According to DFT-r2SCAN, monoclinic Cu₅GeZn [C2/c] has a ρλ figure of merit along the worst transport axis of 12.6 ×10⁻¹⁶ Ω m².
According to r2SCAN+rVV10 shifted to the HSE06 gap, tetragonal CeP₂Se₆ [P4₂/m] has a calculated blueshift of the absorption onset from the bandgap of 0.03 eV, a direct-transition absorption onset at α = 10 × 10⁴ cm⁻¹ of 1.56 eV, a coefficient of direct absorption for 589 nm light of 22 per μm and a photovoltaic efficiency limit of a 0.5 μm film from direct optical transitions of 32.1 %.
According to r2SCAN+U+rVV10, monoclinic Br₆FePt [C2/c] has a me* of 3.10 mₑ.
At the r2SCAN shifted to the HSE06 gap level, tetragonal AgBi₂O₄ [P4/ncc] shows a static index of refraction (electronic only) of 2.48, an electronic dielectric constant of 6.14, a real part of the complex refractive index at 589 nm of 2.31, a double refraction at long wavelengths of 0.257, an optical anisotropy Δn (589 nm) of 0.326 and a direct-transition absorption onset at α = 1 × 10⁴ cm⁻¹ of 1.96 eV.